Task: estimate the PET-OMat-S (machine-learned potential) result for ordered Sc0.5In0.25Ga0.25N in P2/m, No. 10.
Answer: formation energy -0.87 eV/atom

Q: What does DFT-PBEsol give for Cr2NiO6Sn in R3, No. 146 (remark: without LO-TO splitting)?
A: The highest zone-center phonon frequency is 596 cm-1.

Task: estimate the DFT-r2SCAN result for GeNbNi in F-43m, No. 216.
Answer: density of states within about 0.2 eV of the Fermi level 0.904 states/eV per atom, mean Fermi velocity 3.094 10⁵ m/s, Drude plasma energy (mean over directions) 4.141 eV and resistivity times mean free path, ρλ (mean over directions) 9.729 10⁻¹⁶ Ω m²

Q: What does DFT-HSE06 give for InGa3P3As in Cm?
A: The calculated smallest direct gap is 1.797 eV.

Task: estimate the DFT-HSE06 result for ordered In0.25Al0.75As0.25Sb0.75 in Pm, No. 6.
Answer: volume 29.0 Å³/atom

Q: What does DFT-r2SCAN give for BeCd4Te5 in R3m, No. 160 (+1% [0001] uniaxial strain)?
A: The lowest optical phonon at the zone centre (negative if imaginary) is 22.06 cm⁻¹, the mean electronic relative permittivity is 7.415 and the long-wavelength refractive index (mean over directions) is 2.723.

Task: estimate the DFT-PBEsol result for I6RhTlZn in P312, No. 149 (remark: without LO-TO splitting).
Answer: highest zone-center phonon frequency 208 cm-1

Q: What does HISS+SOC give for CuPd2Ta in I4/mmm, No. 139?
A: The calculated band gap is 0.00 eV.